{"formula": "underdense amorphous InGaZnO4 of density 4.75 g/cm³", "case": "In atom (bonded to 5 O and 1 H; to 6 O without the defect; 2.12 Å from the defect) at an O vacancy holding one H (charge +1; as H on metal; the missing O was bonded to 3 In; nearest metals In at 1.9 Å, In at 2.1 Å, In at 2.1 Å, Zn at 3.2 Å and Zn at 3.4 Å)", "xc": "r2SCAN", "remark": "such values missed their lab check, which had only other elements; a learned potential made the glass", "quadrupole coupling C_Q of ¹¹⁵In [MHz]": -242, "field-gradient asymmetry η": 0.55}